Simulation summary

r²SCAN-D4//ωB97X-D3(BJ) run on gas-phase dissociation MoO2Cl(OMe) → MoO2Cl + OCH3 (remark: not checked against measurements) finished: bond strength (BDE, 0 K) = 4.17 eV
PBEsol run on single Mo adatom on the Ru(0001) surface alloy with 25 at.% Cr in the outermost layer (remark: the added element's arrangement is assumed) finished: d_min(adatom–Ru) at the saddle point of the lowest-energy hopping path = 2.26 angstrom, adatom z coordinate at the saddle point of the easiest hop, with the clean surface's topmost atom at z = 0 = 1.71 angstrom, Bader charge at the transition state for the most favourable hop = 0.32 e, unsigned Hirshfeld spin moment of the adatom in the transition state for the easiest hop = 0.11 μB
PBEsol on HSE06 geometries run on baddeleyite (ZrO₂), substitutional nitrogen on the oxygen site, charge +2, spin 1/2, on the O site with 3 Zr at a mean 2.09 Å, about C1 symmetry, nucleus: O with 3 Zr at 2.07 to 2.18 Å, 2.63 Å from the atom with the most spin (remark: the sign means little, as η is near 1) finished: ¹⁷O C_Q = 0.44 MHz
PBEsol run on CaCu2Si2 in I4/mmm (remark: not checked against measurements) finished: a-axis ρ₀λ figure of merit in the constant-mean-free-path approximation = 13.8 ×10⁻¹⁶ Ω m², resistivity–mean free path product for transport along c, constant-λ approximation = 9.53 ×10⁻¹⁶ Ω m², product of bulk resistivity and electron mean free path, averaged over current directions, with constant mean free path = 12.0 ×10⁻¹⁶ Ω m²
RPBE//r²SCAN+rVV10 run on AlN(0001)-(2×2) with N_ad atoms on an otherwise H-covered surface, reaction C2H5* → C2H5(g) (desorption of a radical) at a surface N adatom, H bonded to a neighbouring Al, A = 1.00 nm² per cell (remark: not checked against measurements) finished: reaction energy for desorption = 3.46 eV
transition-state theory on ωB97M-V//r²SCAN+rVV10 run on methylated amorphous SiO2 (a model of SiOCH), with 2.8 Si-CH3 and 1.4 OH per nm², reaction O-H* + Ru(C6H6)(chd) → O-Ru(C6H6)(chd·H)* (Ru(C6H6)(chd) = (benzene)(1,3-cyclohexadiene)ruthenium) at a full inhibitor layer of (dimethylamino)trimethylsilane (bound by SiMe3(NMe2) + H* → SiC3H9* + C2H7N; 0.7 per nm²), 1.45 nm² cell, gas at 10 Pa (remark: not checked against measurements; one patch of a glass that a learned potential made; the product can fall back, so it assumes a further step that takes 1 s; the slab may have a lower form; with estimated vibrations) finished: log10 of the net rate per site in s⁻¹ at 150 °C, ignoring competing reactions = -17.3, log10 of the net rate per site in s⁻¹ at 250 °C, ignoring competing reactions = -14.9, log10 of the net rate per site in s⁻¹ at 350 °C, ignoring competing reactions = -14.8
ωB97X-D3(BJ) run on gaseous MgH⁺, singlet, cation of: magnesium monohydride finished: vibrational zero-point energy = 0.110 eV, harmonic frequency = 1777 1/cm
r²SCAN+rVV10 run on amorphous HfO₂ surface with an OH density of 6.7 nm⁻², reaction O-H* + Ru(dmpd)2 → O-Ru(dmpd)* + Hdmpd (Ru(dmpd)2 = bis(2,4-dimethylpentadienyl)ruthenium), surface cell area 1.19 nm² (remark: not checked against measurements; one patch of a glass that a learned potential made) finished: reaction energy before product desorption, relative to the separated reactants = -0.50 eV, overall energy change of reaction from isolated reactants to isolated products = 0.27 eV, desorption energy of the gaseous by-product = 0.76 eV
transition-state theory on CCSD(T)//PBE0-D3(BJ) run on gas-phase reaction AlEt2Cl + HF → AlEtFCl + C2H6 (remark: not checked against measurements; the reactants first form a complex; the barrier from the reactants' complex may be much higher) finished: log10 of the pseudo-first-order rate constant in s⁻¹ at 100 Pa of co-reactant and 200 °C = 4.3, log10 of the pseudo-first-order rate constant in s⁻¹ at 100 Pa of co-reactant and 300 °C = 4.0, log10 of the pseudo-first-order rate constant in s⁻¹ at 100 Pa of co-reactant and 400 °C = 3.9
optB88-vdW on rev-vdW-DF2 geometries run on clean Ag(111), ordered monolayer of the thiol C4H10S (R-SH → RS* + ½ H2, R = butyl), 5.56 molecules/nm², 2 per cell (remark: this kind of calculation missed its lab check; without the metal adatoms that real thiolates bind; such changes were mostly too negative; noisy by about 0.05 eV) finished: ΔWF upon coating = -0.91 eV
HSE06-D3//r²SCAN+rVV10 run on AlCl₃ on Cl-terminated Si(111), all top-layer Si dangling bonds capped by Cl, molecularly adsorbed at 0.87 per nm² (remark: not checked against measurements) finished: E_ad referenced to 0.5 Al₂Cl₆ = 0.28 eV
CCSD(T)//ωB97X-D3(BJ) run on dissociative electron attachment to gas-phase Sn(OH)₃ forming OH⁻ and Sn(OH)₂ (remark: not checked against measurements) finished: 0 K thermochemical limit for the reaction = -0.01 eV
HSE06 (partly with r²SCAN force constants) + T-matrix run on wurtzite GaN in P6₃mc, No. 186, substitutional silver on the gallium site, in the q = -2 charge state (remark: not checked against measurements; the defect's scattering is probably a little low; a weak resonance can come from the cell's size) finished: frequency of resonant phonon scattering = 2.3 THz
r2SCAN run on Al₃Sc in Pm3̄m, No. 221, vacant scandium site (remark: not checked against measurements; a lower path may exist) finished: ΔV_m = 12.3 Å³, ν_0 (Vineyard) = 160 THz, magnitude of the unstable-mode frequency at the saddle point = 2.8 THz
r²SCAN with semicore states run on amorphous InGaO_x (In/Ga = 1/2), Ga atom (bonded to 5 O at 1.86 to 2.06 Å) (the lower in coupling of 2 such), quenched structure 1, no defects (remark: such values missed their lab check; a learned potential made the glass) finished: ⁷¹Ga NMR quadrupolar coupling parameter C_Q = -23.6 MHz
PBEsol run on BaPb3 in R-3m, r2SCAN structure finished: a-axis ρ₀λ figure of merit in the constant-mean-free-path approximation = 32.5 ×10⁻¹⁶ Ω m², resistivity–mean free path product for transport along c, constant-λ approximation = 12.7 ×10⁻¹⁶ Ω m², ρ_0λ from the directionally averaged conductivity in the constant-mean-free-path approximation = 21.3 ×10⁻¹⁶ Ω m²
LAK + Boltzmann transport with a constant mean free path run on Mg₃Au in P3̄c1, No. 165, cell and coordinates from the r²SCAN meta-GGA (remark: the same calculation in r2SCAN missed its lab check) finished: 1/(e·abs(mean R_H)) at 295 K = 35.2 ×10²² cm⁻³, Hall-effect mobility at 295 K per nm of carrier mean free path = 0.108 cm2/V·s
HSE06 run on 4H-SiC, carbon self-interstitial, 4H polytype, charge +1, spin 1/2, about C1 symmetry, nucleus: C with 4 Si at 1.84 to 1.90 Å, 3.68 Å from the atom with the most spin, mean of 2 alike finished: ¹³C Fermi contact term a = 18.1 MHz, b(¹³C) (where A∥ = a + 2b) = 3.40 MHz, net unpaired spin inside the atomic Voronoi polyhedron = 0.032 electrons, PAW-sphere s spin population of the atom = 0.003 electrons, l = 1 component of the spin population in the atom's PAW sphere = 0.017 electrons
PBE0-D3(BJ)//ωB97X-D3(BJ) run on gaseous NiF(dmamp), name: (1-dimethylamino-2-methyl-2-propoxo)fluoronickel (remark: the singlet is spin-contaminated, so the true gap may differ much) finished: singlet–triplet electronic energy gap (E_S − E_T) = 0.40 eV
r²SCAN + T-matrix and Boltzmann transport run on C in Fd-3m, Ca on C's site, charge -1, 1 unpaired electron, no free-carrier scattering (remark: this method missed its lab check on dopants that give free carriers; leaves out scattering by the defect's spin or reorientation; rough, as it's largely extrapolated to long waves) finished: phonon thermal conductivity at 300 K and a defect density of 1 × 10²¹ cm⁻³ = 124 W/(m·K)
r²SCAN on r²SCAN+rVV10 geometries run on amorphous silicon oxycarbide with 9% C and no H (modelled as Si42C10O64), reaction Si-C + H2 → Si-H + H-C of one molecule with one Si-C bond, at one 1.98 Å bond picked for a low transition state and for a low product, with the attacked Si bonded to 3 O and 1 C, and the leaving C to 4 Si at angles of 108°, 108° and 120° to the bond (remark: not checked against measurements; the glass is a bond-switching model) finished: pre-reactive complex energy relative to the separated reactants (free molecule and empty glass) = -0.05 eV
PBEsol on HSE06 geometries run on bixbyite In₂O₃, vacant indium site, charge 0, spin 1/2, on the In site with 6 O at a mean 2.19 Å, about C2 symmetry, nucleus: In with 6 O at 2.13 to 2.47 Å, 2.47 Å from the atom with the most spin, mean of 2 alike finished: quadrupolar coupling constant C_Q of ¹¹⁵In = 200 MHz, net unpaired spin inside the atomic Voronoi polyhedron = -0.001 electrons
a mean-field microkinetic model on r²SCAN+rVV10//rev-vdW-DF2 (worse than guessing on published processes) run on thermal ALD of RhSi on Si-terminated MnP-type RhSi(011) (b < a < c) using [RhCl(CO)₂]2 followed by SiH₄, doses: 10 Pa for 2 s then 100 Pa for 10 s, with 5 s purges (remark: this model missed its lab check; growth from the precursor alone may be false; the model has no sink for the precursor's carbon, so any that stays limits growth; some by-products' volatility is assumed; saturation is unsure, as dense layers rebuild the surface; no growth of RhSi, with solid SiO2 favoured; that may be false, as this functional puts deposition too far uphill) finished: net GPC (Rh, 100 °C) = 0.00 atoms/nm², net GPC (Si, 100 °C) = 0.00 atoms/nm²
RPBE//rev-vdW-DF2 run on CH₃NH₂ on the Mo/Si-terminated (110) surface of tetragonal MoSi₂ (remark: the same calculation in rev-vdW-DF2 missed its lab check on binding energies) finished: harmonic free energy of adsorption at 10 Pa and 200 °C = 0.57 eV, harmonic free energy of adsorption at 10 Pa and 300 °C = 0.81 eV, harmonic free energy of adsorption at 10 Pa and 400 °C = 1.05 eV